DFT results

stack of two oppositely oriented HfSe₂ monolayers in the AbC CbA arrangement, -2% in-plane biaxial strain, sites labeled bottom to top, uppercase for anions and lowercase for cations by optB86b-vdW (remark: not checked against measurements; rough, as the gap is nearly or fully closed; sensitive to the choice of valence shells) → stacking energy ΔE_stack relative to the AbC AcB registry 67.66 meV per unit cell, interlayer distance between facing atomic planes 3.609 Å
an antiparallel bilayer of HfS2 in AbC CbA stacking, at +4% biaxial strain, sites lettered from the bottom, anions in capitals by r2SCAN+rVV10 (remark: not checked against measurements) → stacking energy ΔE_stack relative to the AbC AcB registry 65.18 meV per unit cell, interlayer distance between facing atomic planes 3.641 Å
bilayer SnS₂ (antiparallel, midway between AbC AcB and AbC BaC), +4% in-plane biaxial strain, sites labeled bottom to top, uppercase for anions and lowercase for cations by rev-vdW-DF2 (remark: not checked against measurements; sensitive to the choice of valence shells) → stacking energy ΔE_stack relative to the AbC AcB registry 26.13 meV per unit cell, interlayer distance between facing atomic planes 2.988 Å
an antiparallel bilayer of SnS2 on HfS2 in AbC BaC stacking, sites lettered from the bottom, anions in capitals, strained to a common lattice by LDA (remark: not checked against measurements) → stacking energy ΔE_stack relative to the AbC AcB registry 17.58 meV per unit cell, interlayer distance between facing atomic planes 2.918 Å, Δφ (electrostatic potential in vacuum, above minus below) -64.4 mV, in-plane rigid-layer mode frequency 13.4 cm^-1, rigid-layer breathing mode frequency 32.3 cm^-1
an antiparallel bilayer of SnSe2 midway between AbC AcB and AbC BaC stacking, at +4% biaxial strain, sites lettered from the bottom, anions in capitals by LDA (remark: not checked against measurements) → stacking energy ΔE_stack relative to the AbC AcB registry 46.51 meV per unit cell, interlayer distance between facing atomic planes 2.668 Å
antiparallel bilayer of PtSe2 with its upper layer shifted 5/12 of the cell's long diagonal from AbC CbA stacking, at +4% biaxial strain, sites lettered from the bottom, anions in capitals, AbC AcB is at 1/3 by r2SCAN+rVV10 (remark: not checked against measurements) → stacking energy ΔE_stack relative to the AbC AcB registry 17.82 meV per unit cell, interlayer distance between facing atomic planes 2.908 Å, Δφ (electrostatic potential in vacuum, above minus below) 55.3 mV
stack of two oppositely oriented PtS₂ monolayers in the AbC CbA arrangement, +2% in-plane biaxial strain, sites labeled bottom to top, uppercase for anions and lowercase for cations by HSE06-D3(BJ) on r2SCAN+rVV10 geometries (remark: not checked against measurements; sensitive to the layer spacing, which this method didn't relax) → stacking energy ΔE_stack relative to the AbC AcB registry 184.89 meV per unit cell
PtSe₂ on HfSe₂ (antiparallel heterobilayer, AbC BaC stacking), stacking listed bottom to top, anions in uppercase, layers strained to a common in-plane lattice constant by optB86b-vdW (remark: not checked against measurements; sensitive to the choice of valence shells) → stacking energy ΔE_stack relative to the AbC AcB registry 16.27 meV per unit cell, interlayer distance between facing atomic planes 3.066 Å
antiparallel bilayer of SnSe2 on ZrSe2 midway between AbC AcB and AbC BaC stacking, stacking listed bottom to top, anions in uppercase, layers strained to a common in-plane lattice constant by rev-vdW-DF2 (remark: not checked against measurements; sensitive to the choice of valence shells) → stacking energy ΔE_stack relative to the AbC AcB registry 22.42 meV per unit cell, interlayer distance between facing atomic planes 3.131 Å
SnSe₂ on HfSe₂ (antiparallel heterobilayer, AbC BaC stacking), stacking listed bottom to top, anions in uppercase, layers strained to a common in-plane lattice constant by optB86b-vdW (remark: not checked against measurements; sensitive to the choice of valence shells) → stacking energy ΔE_stack relative to the AbC AcB registry 10.88 meV per unit cell, interlayer distance between facing atomic planes 3.124 Å
HfS₂ on ZrS₂ (antiparallel heterobilayer, AbC BaC stacking), stacking listed bottom to top, anions in uppercase, layers strained to a common in-plane lattice constant by r2SCAN+rVV10 (remark: not checked against measurements) → stacking energy ΔE_stack relative to the AbC AcB registry 1.91 meV per unit cell, interlayer distance between facing atomic planes 3.086 Å, Δφ (electrostatic potential in vacuum, above minus below) -16.0 mV, in-plane rigid-layer mode frequency 14.8 cm^-1, rigid-layer breathing mode frequency 34.6 cm^-1, areal density of electrons transferred from the bottom to the top layer 0.33 ×10¹² cm⁻²
PtS₂ on HfS₂ (antiparallel heterobilayer, AbC BaC stacking), stacking listed bottom to top, anions in uppercase, layers strained to a common in-plane lattice constant by optB86b-vdW (remark: not checked against measurements; sensitive to the choice of valence shells) → stacking energy ΔE_stack relative to the AbC AcB registry 9.69 meV per unit cell, interlayer distance between facing atomic planes 2.976 Å